DFT results

Calculations on the asymmetric 48.2° grain boundary (5 -7 1)/(-1 -1 1) (Σ15) in CsCl-type IrAl with RPBE (remark: not checked against measurements) yield a grain boundary energy of 1.34 J/m². Calculations on the (41-52) twin boundary in WC-type MoP with r²SCAN (remark: not checked against measurements) yield a grain boundary energy of 1.899 J/m² and an excess volume per area of 0.34 Å. Calculations on the asymmetric 33.6° grain boundary (-2 -13 5)/(-3 -3 2) (Σ33) in fcc Rh with r²SCAN (remark: not checked against measurements) yield a grain boundary energy of 1.64 J/m². Calculations on the asymmetric 27.8° grain boundary (2 -8 7)/(-10 4 1) (Σ13) in CsCl-type RuAl with r²SCAN (remark: not checked against measurements; a lower structure may exist) yield a grain boundary energy of 1.78 J/m². With RPBE, we obtain for the Σ83 (119)[1-10] symmetric tilt grain boundary in rock-salt TiC (remark: not checked against measurements; a lower structure may exist) a grain boundary energy of 1.757 J/m². Calculations on the Σ3 (111)[1-10] symmetric tilt grain boundary in fcc Cu with r²SCAN (remark: this method missed its lab check; sensitive to the k-points) yield a grain boundary energy of 0.024 J/m² and an excess volume per area of 0.00 Å. Calculations on the (31-44) twin grain boundary in WC-structured WC with RPBE (remark: not checked against measurements) yield a grain boundary energy of 3.639 J/m². With r²SCAN, we obtain for the asymmetric 37° grain boundary (-4 -3 5)/(-1 0 1) in θ-CuAl2 (remark: not checked against measurements; a lower structure may exist) a grain boundary energy of 0.37 J/m². With RPBE, we obtain for the Σ19 (116)[1-10] symmetric tilt grain boundary in rock-salt TiN (remark: not checked against measurements) a grain boundary energy of 1.964 J/m². Calculations on the asymmetric 48.9° grain boundary (1 -4 0)/(-10 -2 7) (Σ51) in L12 Al3Li with RPBE (remark: not checked against measurements) yield a grain boundary energy of 0.53 J/m². Calculations on the 78° (1 -3 -1)/(-4 2 -1) asymmetric grain boundary in MnP-type RhSi with RPBE (remark: not checked against measurements; a lower structure may exist) yield a grain boundary energy of 0.95 J/m². With RPBE, we obtain for the Σ77 (8-23)[11-2] symmetric tilt grain boundary in fcc Al (remark: the same calculation in r2SCAN missed its lab check) a grain boundary energy of 0.431 J/m². With r²SCAN, we obtain for the Σ3 (111)[1-10] symmetric tilt grain boundary in diamond-cubic C (remark: not checked against measurements) a grain boundary energy of 0.123 J/m² and an excess volume per area of 0.03 Å. Calculations on the asymmetric Σ3 [1-10] tilt grain boundary with (771)/(113) boundary planes in fcc Ir with r²SCAN (remark: this method missed its lab check) yield a grain boundary energy of 1.016 J/m² and an excess volume per area of 0.19 Å. Calculations on the Σ43 (761)[-111] symmetric tilt grain boundary in bcc Ta with GGA-PBEsol (remark: the same calculation in r2SCAN missed its lab check; may depend on the cell's size) yield a grain boundary energy of 1.019 J/m². Calculations on the asymmetric 48.6° grain boundary (2 -5 0)/(-14 -1 8) (Σ87) in fluorite CoSi2 with r²SCAN (remark: not checked against measurements) yield a grain boundary energy of 1.45 J/m². With RPBE, we obtain for the [1-10]-axis Σ3 (55-1)/(117) asymmetric tilt CSL boundary in W (bcc) (remark: the same calculation in r2SCAN missed its lab check) a grain boundary energy of 1.786 J/m². With r²SCAN, we obtain for the asymmetric 48.2° grain boundary (5 -7 1)/(-1 -1 1) (Σ15) in fluorite AuAl2 (remark: not checked against measurements) a grain boundary energy of 0.95 J/m². Calculations on the Σ83 (119)[1-10] symmetric tilt grain boundary in diamond-cubic Ge with HSE (remark: not checked against measurements; a lower structure may exist; may depend on the cell's size) yield a grain boundary energy of 0.467 J/m². Calculations on the (111) TB in β-Ga2O3 with r²SCAN (remark: not checked against measurements) yield a grain boundary energy of 0.742 J/m² and an excess volume per area of -0.01 Å. With GGA-PBEsol, we obtain for an asymmetric 45° GB with boundary planes (-3 0 -1) and (5 -3 4) in MoSi2 with the C11b structure (remark: not checked against measurements) a grain boundary energy of 2.07 J/m². With r²SCAN, we obtain for the Σ57 (871)[-111] symmetric tilt grain boundary in bcc Mo (remark: this method missed its lab check) a grain boundary energy of 1.572 J/m² and an excess volume per area of 0.18 Å. Calculations on the asymmetric 21.8° tilt grain boundary about [0001], (5 -8 3 0)/(1 -1 0 0) in hcp Ru with RPBE (remark: not checked against measurements) yield a grain boundary energy of 1.87 J/m². With RPBE, we obtain for the asymmetric 21.8° grain boundary (1 -5 3)/(1 -17 5) (Σ21) in CsCl-type NiAl (remark: not checked against measurements; may depend on the cell's size) a grain boundary energy of 1.11 J/m².